Calculated properties

When TiHNCl on the mixed nitrogen/titanium-terminated TiN (100) surface is calculated with rev-vdW-DF2, the Ti–H bond distance in the adsorbate is 1.87 Å and the Ti–N bond distance in the adsorbate is 1.72 Å.